{"formula": "gaseous CrS2", "case": "name: chromium disulfide", "xc": "binary-encounter-Bethe (BEB) theory on Hartree-Fock orbitals with an ωB97M-V threshold", "remark": "not checked against measurements; its ionization threshold is unsure; Hartree-Fock's electronic state differs from DFT's, so it's rougher; spin-contaminated", "10 eV total electron ionisation (EI) cross-section [Å²]": 0.208, "12 eV total electron ionisation (EI) cross-section [Å²]": 1.16}
{"formula": "gaseous SiH3(OPh)", "case": "name: (phenoxy)silane", "xc": "binary-encounter-Bethe (BEB) theory on G0W0 levels//ωB97X-D3(BJ)", "remark": "not checked against measurements", "10 eV total electron ionisation (EI) cross-section [Å²]": 0.315, "12 eV total electron ionisation (EI) cross-section [Å²]": 1.00, "15 eV total electron ionisation (EI) cross-section [Å²]": 3.00, "20 eV total electron ionisation (EI) cross-section [Å²]": 7.19, "30 eV total electron ionisation (EI) cross-section [Å²]": 13.4, "50 eV total electron ionisation (EI) cross-section [Å²]": 18.5}
{"formula": "gaseous MgCp(NCO)", "case": "name: (cyclopentadienyl)(isocyanato)magnesium", "xc": "binary-encounter-Bethe (BEB) theory on G0W0 levels//ωB97X-D3(BJ)", "remark": "not checked against measurements", "10 eV total electron ionisation (EI) cross-section [Å²]": 0.165, "12 eV total electron ionisation (EI) cross-section [Å²]": 1.11, "15 eV total electron ionisation (EI) cross-section [Å²]": 2.80, "20 eV total electron ionisation (EI) cross-section [Å²]": 6.70, "30 eV total electron ionisation (EI) cross-section [Å²]": 12.5, "50 eV total electron ionisation (EI) cross-section [Å²]": 17.4}
{"formula": "gaseous Mg(EtCp)(NH2)", "case": "name: amido(ethylcyclopentadienyl)magnesium", "xc": "binary-encounter-Bethe (BEB) theory on G0W0 levels//ωB97X-D3(BJ)", "remark": "not checked against measurements", "10 eV total electron ionisation (EI) cross-section [Å²]": 0.806, "12 eV total electron ionisation (EI) cross-section [Å²]": 1.95, "15 eV total electron ionisation (EI) cross-section [Å²]": 4.57, "20 eV total electron ionisation (EI) cross-section [Å²]": 9.73, "30 eV total electron ionisation (EI) cross-section [Å²]": 17.0, "50 eV total electron ionisation (EI) cross-section [Å²]": 22.6}
{"formula": "gaseous RhCl(CO)2", "case": "name: dicarbonylchlororhodium", "xc": "binary-encounter-Bethe (BEB) theory on Hartree-Fock orbitals with an ωB97M-V threshold", "remark": "not checked against measurements", "10 eV total electron ionisation (EI) cross-section [Å²]": 0.0531}
{"formula": "gaseous MgEtCl", "case": "name: chloro(ethyl)magnesium", "xc": "binary-encounter-Bethe (BEB) theory on G0W0 levels//ωB97X-D3(BJ)", "remark": "not checked against measurements", "10 eV total electron ionisation (EI) cross-section [Å²]": 0.104, "12 eV total electron ionisation (EI) cross-section [Å²]": 0.619, "15 eV total electron ionisation (EI) cross-section [Å²]": 2.46, "20 eV total electron ionisation (EI) cross-section [Å²]": 5.64, "30 eV total electron ionisation (EI) cross-section [Å²]": 9.68, "50 eV total electron ionisation (EI) cross-section [Å²]": 12.5}
{"formula": "gaseous SiH(NCO)", "case": "name: hydrido(isocyanato)silicon", "xc": "binary-encounter-Bethe (BEB) theory on G0W0 levels//ωB97X-D3(BJ)", "remark": "not checked against measurements", "10 eV total electron ionisation (EI) cross-section [Å²]": 0.134, "12 eV total electron ionisation (EI) cross-section [Å²]": 0.530, "15 eV total electron ionisation (EI) cross-section [Å²]": 1.44, "20 eV total electron ionisation (EI) cross-section [Å²]": 3.21, "30 eV total electron ionisation (EI) cross-section [Å²]": 5.82, "50 eV total electron ionisation (EI) cross-section [Å²]": 7.93}
{"formula": "gaseous Si(OH)2(OEt)", "case": "name: ethoxodihydroxosilicon", "xc": "binary-encounter-Bethe (BEB) theory on G0W0 levels//ωB97X-D3(BJ)", "remark": "not checked against measurements", "10 eV total electron ionisation (EI) cross-section [Å²]": 0.186, "12 eV total electron ionisation (EI) cross-section [Å²]": 0.455, "15 eV total electron ionisation (EI) cross-section [Å²]": 1.62, "20 eV total electron ionisation (EI) cross-section [Å²]": 4.53, "30 eV total electron ionisation (EI) cross-section [Å²]": 9.09, "50 eV total electron ionisation (EI) cross-section [Å²]": 13.2}
{"formula": "gaseous SiMe2F(NHSiMe3)", "case": "name: fluorodimethyl(trimethylsilylamino)silane", "xc": "binary-encounter-Bethe (BEB) theory on G0W0 levels//ωB97X-D3(BJ)", "remark": "not checked against measurements", "10 eV total electron ionisation (EI) cross-section [Å²]": 0.0377, "12 eV total electron ionisation (EI) cross-section [Å²]": 0.554, "15 eV total electron ionisation (EI) cross-section [Å²]": 2.69, "20 eV total electron ionisation (EI) cross-section [Å²]": 8.53, "30 eV total electron ionisation (EI) cross-section [Å²]": 17.0, "50 eV total electron ionisation (EI) cross-section [Å²]": 23.9}